First-principles data

amorphous InGaZnO4 with 6.9 OH per nm², reaction MoOCl4 → MoOCl3* + Cl*, 1.16 nm² cell
functional: ωB97M-V//r2SCAN+rVV10
remark: r2SCAN+rVV10 missed its lab check on barriers; a higher saddle may lie on the way; includes a rearrangement of the surface; one patch of a glass that a learned potential made; other bonds change too; the adsorbed molecule has a nearly broken bond; the slab has a lower form
activation barrier (from the adsorbed state): 0.57 eV

H-terminated Si(100)-(2×1), one H per surface dimer atom, reaction NiCp2 → NiC10H10* (in which the surface's Si-Si bond parts; NiCp2 = bis(cyclopentadienyl)nickel), simulation cell cross-section 1.18 nm²
functional: HSE06-D3(BJ)//r2SCAN+rVV10
remark: r2SCAN+rVV10 missed its lab check on barriers; a spin crossing wasn't calculated; its electronic state is in doubt
activation barrier (from the adsorbed state): 2.03 eV
transition-state energy (relative to the separated reactants): 1.43 eV

α-cristobalite SiO2(101) with 4.9 single silanols per nm², reaction O-H* + HfCp(NMe2)3 → O-Hf(C5H5)(NMe2)2* + HNMe2 (HfCp(NMe2)3 = (cyclopentadienyl)tris(dimethylamido)hafnium), 1.63 nm² cell
functional: rev-vdW-DF2//r2SCAN+rVV10
remark: r2SCAN+rVV10 missed its lab check on barriers; a lower path may exist
activation barrier (from the adsorbed state): 0.08 eV
transition-state energy (relative to the separated reactants): -0.93 eV

chlorine-passivated Si0.5Ge0.5(100)-(2×1) surface with a single Cl on every dimer atom, reaction PH2(tBu) → PH(tBu)* + H* (PH2(tBu) = (tert-butyl)phosphine), simulation cell cross-section 1.22 nm²
functional: HSE06-D3(BJ)//r2SCAN+rVV10
remark: r2SCAN+rVV10 missed its lab check on barriers; a lower, reacted state exists; one random arrangement of the alloy
activation barrier (from the adsorbed state): 1.15 eV

clean TiN(100), reaction [C5H9O2]* + Mo(CO)6 → [C5H9O2]Mo(CO)5* + CO at a full inhibitor layer of pivalic acid (bound by tBuCOOH → C5H9O2* + ½ H2; 3.9 per nm²), less one molecule per cell,, simulation cell cross-section 1.78 nm²
functional: rev-vdW-DF2//r2SCAN+rVV10
remark: not checked against measurements; from a constrained structure, not a true saddle; its electronic state is in doubt
activation barrier (from the adsorbed state): 4.89 eV

bare Ru(0001), reaction C8H17S* → C8H16 + SH* at a full inhibitor layer of 1-octanethiol (bound by OctSH → C8H17S* + ½ H2; 5.7 per nm²), 1.57 nm² cell
functional: RPBE//r2SCAN+rVV10
remark: r2SCAN+rVV10 missed its lab check on layers' densities and losses
activation barrier: 1.76 eV
reaction energy (to the adsorbed products): 1.17 eV
reaction energy (to the separated products): -0.14 eV
desorption energy of the gaseous product: -1.32 eV

wurtzite CoO(0001) with 5.7 bridging OH per nm² (a model of cobalt's native oxide), reaction RuCpEt(CO)2 → Ru(C5H5)Et(CO)* + CO (RuCpEt(CO)2 = dicarbonyl(cyclopentadienyl)(ethyl)ruthenium), 1.40 nm² cell
functional: HSE06-D3(BJ)//r2SCAN+rVV10
remark: r2SCAN+rVV10 missed its lab check on barriers; a higher saddle may lie on the way
activation barrier (from the adsorbed state): 2.17 eV
transition-state energy (relative to the separated reactants): 1.34 eV

bare cubic TaN(100), distorted, reaction MoO2Cl2 → MoOCl2* + O* at a full inhibitor layer of pyridine (bound by pyridine → C5H4N* + ½ H2; 5.2 per nm²), simulation cell cross-section 1.54 nm²
functional: optB88-vdW//r2SCAN+rVV10
remark: not checked against measurements; the adsorbed precursor is ionized, so this holds only at about one per cell; the ideal slab's distortion is peculiar to this cell; the reference layer relaxed to a lower form
activation barrier (from the adsorbed state): 1.78 eV